First-principles data

formula, space group, system, functional, remark, result, experimental value
CoFe3, P4/mmm, -, PBE, -, volume 11.5 Å³ per atom, -
monoclinic Ba2PbGeF12, C2/m, -, LDA, -, computed band gap 3.23 eV, -
orthorhombic GeSi2O6, C222, "biaxial ε∥ = +1.6%, (010) plane", PBE+D3(BJ), -, "energy relative to the unstrained cell 3.824 meV/atom; mean in-plane stress, positive in tension 2.747 GPa", -
tetragonal ordered Sn0.5Ge0.5Te, P4/mmm, -, LDA, -, volume 28.1 Å³ per atom, -
monoclinic hafnium dioxide, P21/c, "biaxial ε∥ = -1.5%, (001) plane", HSE06@PBE, -, computed band gap 5.97 eV, "unstrained HfO2 (monoclinic, P21/c): band gap = 6.0 eV (approximate)"
vanadium(IV) sulfide (VS2), -, "two-dimensional crystal, in-plane strain: +2.4%, biaxial", LDA, -, computed band gap 0.00 eV, -
tetragonal TiNbC2, P4/mmm, at 1.5 GPa, MACE-MPA-0 (machine-learned potential), without LO-TO splitting, top optical phonon 573 cm⁻¹, -
tetragonal Ni3Ag3Sb2, P4mm, -, r²SCAN, -, density of states within about 0.2 eV of the Fermi level 0.672 states/eV per atom, -
rhombohedral KIF2, R-3m, -, SevenNet-0 (machine-learned potential), -, elastic constant C11 9.63 GPa; elastic constant C12 22.15 GPa; elastic constant C13 17.44 GPa; elastic constant C33 99.69 GPa; elastic constant C44 2.27 GPa, -
monoclinic ordered In0.5Ga0.5As, Cm, "Cm configuration, 39% heteroatomic pairs", HSE06, doubtful: it includes the strain energy of another functional's geometry, energy relative to the Cm order with 56% unlike pairs 3.924 meV/atom, -
trigonal CdZn5S6, P3m1, -, PBE0, -, computed smallest direct gap 3.382 eV, -
monoclinic B8N7P, Cm, -, PET-MAD-S 1.6 (machine-learned potential), -, volume 6.5 Å³ per atom, -
triclinic ordered Hf0.75Zr0.25O2, P1, -, PBE0@PBE, -, computed band gap 6.83 eV, -
B1 sodium hydride, -, "biaxial ε∥ = -2.25%, (001) plane", PBEsol, -, density 1.496 g/cm³; mean distance to the nearest neighbour 2.343 Å; shortest distance from Na to its first shell of neighbours 2.343 Å; longest distance from Na to its first shell of neighbours 2.426 Å; strain normal to the (001) plane 1.194 %, "unstrained NaH (rock salt, Fm-3m): density = 1.38 g/cm³ (direct determination)"
trigonal CdMnO2, P3m1, -, LDA, doubtful: it includes the strain energy of another functional's geometry, energy of formation -1.24 eV per atom, -
tetragonal Sr2HfRuO6, I4/m, [100] axis strained uniaxially by +0.8%, SevenNet-l3i5 (machine-learned potential), -, "energy relative to the unstrained cell 0.432 meV/atom; uniaxial stress, positive in tension 1.313 GPa", -
Cu2ScAlO4, C2/m, +1% uniaxial strain along [010], PBE, doubtful, hole mass (harmonic mean over directions) 5.896 m_e, -
rhombohedral B5P3As2, R3m, "biaxial ε∥ = +2%, (0001) plane", r²SCAN, -, computed smallest direct gap 2.802 eV, -
monoclinic In2Al4NP5, Cm, -, PET-OMat-S (machine-learned potential), -, elastic Debye temperature 395.0 K, -
hexagonal tungsten triselenide (WSe3), P6/mmm, -, PBE+D3(BJ), -, energy of formation 0.26 eV per atom, -
δ2-molybdenum mononitride, -, "biaxial ε∥ = -2.25%, (11-20) plane", PBE, -, "density of states within about 0.2 eV of the Fermi level 0.460 states/eV per atom; mean Fermi velocity 6.904 10⁵ m/s; energy relative to the unstrained cell 23.93 meV/atom; mean in-plane stress, positive in tension -17.32 GPa", -
Ag6SbAsO8, P23, -, LDA, doubtful: it includes the strain energy of another functional's geometry, energy of formation -0.67 eV per atom, -
trigonal Cd2ZnSe3, P3m1, -, PBE, -, elastic constant C33 86.02 GPa; elastic constant C44 15.06 GPa; Poisson's ratio (Hill average) 0.339; longitudinal speed of sound in a polycrystal 3.668 km/s; transverse speed of sound in a polycrystal 1.811 km/s; elastic Debye temperature 200.1 K, -
trigonal ordered Ge0.625Si0.375, P3m1, at 6 GPa, PBE, -, lattice constant a 3.891 Å; lattice constant c 12.79 Å; density 4.430 g/cm³; mean distance to the nearest neighbour 2.376 Å; shortest distance from Si to its first shell of neighbours 2.343 Å; longest distance from Si to its first shell of neighbours 2.382 Å, -